First-principles data

According to r2SCAN+rVV10, a C atom (in a molecule with no bond to the surface; bonded to H and 2 C; one of 5 alike) of intact adsorbed aniline on Si(100)-(2×1) with one OH and one H coadsorbed on each dimer in a non-alternating arrangement along the row (coverage 0.85 per nm²) has a carbon–hydrogen bond length of 1.09 Å, a carbon–carbon bond length of 1.39 Å and a height above the topmost non-hydrogen atom of the adsorbate-free surface of 3.2 Å.